Calculated properties

A Ga atom (bonded to 4 O; 3.97 Å from the defect) at an O vacancy (charge 0; the missing O was bonded to 1 Ga and 2 Zn; nearest metals Ga at 1.4 Å, Zn at 1.6 Å, Zn at 2.4 Å, Zn at 3.2 Å and In at 3.5 Å) in a-InGaZnO4 at a low density of 5.24 g/cm³ was studied in LAK on r2SCAN geometries (remark: such values missed their lab check; a learned potential made the glass), where its ⁷¹Ga quadrupole coupling constant (C_Q) equals 24.8 MHz. Within HSE06 on r2SCAN geometries, a Ga atom (bonded to 4 O; 3.53 Å from the defect) at an O vacancy (charge 0; the missing O was bonded to 3 Ga; nearest metals Ga at 1.5 Å, Ga at 1.8 Å, Ga at 2.1 Å, Ga at 3.2 Å and Ga at 3.5 Å) in In-Ga-O in the amorphous phase (In:Ga at. ratio 1:5) (remark: such values missed their lab check; a learned potential made the glass) is found to have a ⁷¹Ga quadrupole coupling constant (C_Q) of -17.5 MHz. A Ga atom (bonded to 4 O; 3.15 Å from the defect) at interstitial H (charge -1; as a hydroxyl; nearest metals In at 2.5 Å, In at 2.6 Å, In at 2.8 Å, Zn at 2.8 Å and Ga at 3.0 Å) in amorphous phase of In-Ga-Zn-O with 1:1:2 cation stoichiometry was studied in LAK on r2SCAN geometries (remark: such values missed their lab check; a learned potential made the glass; metals trap two of the electrons, and in HSE06 such forms are almost never as stable as charge +1; includes a lasting rearrangement of the glass), where its ⁷¹Ga quadrupole coupling constant (C_Q) equals 22.5 MHz. A Ga atom (bonded to 4 O at 1.80 to 1.88 Å) in amorphous phase of In-Ga-Zn-O with 2:2:1 cation stoichiometry (pristine, quenched model 7) was studied in r²SCAN (remark: such values missed their lab check; a learned potential made the glass), where its ⁷¹Ga quadrupole coupling constant (C_Q) equals -17.8 MHz and its EFG asymmetry parameter η equals 0.60. A Ga atom (neighbours O at 1.84, 1.88, 1.91 and 1.93 Å; nearest metal Ga at 2.95 Å; 2.35 Å from the defect) at an O vacancy (charge +2; the missing O was bonded to 1 In and 2 Ga; nearest metals Ga at 2.3 Å, Ga at 2.3 Å, Ga at 2.6 Å, Ga at 2.8 Å and In at 3.1 Å) in In-Ga-O in the amorphous phase (In:Ga at. ratio 1:1) was studied in LAK on r2SCAN geometries (remark: such values missed their lab check; a learned potential made the glass), where its ⁷¹Ga quadrupole coupling constant (C_Q) equals 25.2 MHz and its EFG asymmetry parameter η equals 0.27. Within r²SCAN, a Ga atom (bonded to 5 O; 3.55 Å from the defect) at interstitial H (charge -1; as a hydroxyl; nearest metals Ga at 2.6 Å, Zn at 2.7 Å, Ga at 3.1 Å, Ga at 3.2 Å and Ga at 3.3 Å) in Ga-Zn-O in the amorphous phase (Ga:Zn at. ratio 5:1) (remark: such values missed their lab check; a learned potential made the glass; metals trap two of the electrons, and in HSE06 such forms are almost never as stable as charge +1; includes a lasting rearrangement of the glass) is found to have a ⁷¹Ga quadrupole coupling constant (C_Q) of -13.9 MHz and an EFG asymmetry parameter η of 0.89. A Ga atom (bonded to 5 O; 3.38 Å from the defect) at an O vacancy holding two H (charge +2; as one H on metal and a hydroxyl; the missing O was bonded to 3 Ga; nearest metals Ga at 1.8 Å, Ga at 1.9 Å, Ga at 2.2 Å, Ga at 2.8 Å and Ga at 2.9 Å) in non-crystalline Ga2O3 was studied in r²SCAN (remark: such values missed their lab check; a learned potential made the glass), where its ⁷¹Ga quadrupole coupling constant (C_Q) equals -17.0 MHz and its EFG asymmetry parameter η equals 0.80. A Ga atom (bonded to 5 O at 1.87 to 2.09 Å) in amorphous phase of In-Ga-Zn-O with 1:1:4 cation stoichiometry (pristine, quenched model 1) was studied in r²SCAN (remark: such values missed their lab check; a learned potential made the glass), where its ⁷¹Ga quadrupole coupling constant (C_Q) equals 21.6 MHz and its EFG asymmetry parameter η equals 0.68.